DFT results

HISS gives cubic TiIrCu₄ in F4̄3m, #216 a V/N of 12.5 Å3/atom.